Calculated properties

DFT (r2SCAN) predicts that an O atom (bonded to 2 In and 1 Ga; 2.60 Å from the defect) at an O vacancy holding two H (charge +2; as one H on metal and a hydroxyl; the missing O was bonded to 2 In and 2 Ga; nearest metals Ga at 1.9 Å, Ga at 2.4 Å, In at 2.5 Å, In at 3.0 Å and In at 3.4 Å) in amorphous 2:3:1 indium-gallium-zinc oxide (remark: such values missed their lab check; a learned potential made the glass) has a quadrupole coupling C_Q of ¹⁷O of 6.23 MHz and a field-gradient asymmetry η of 0.21.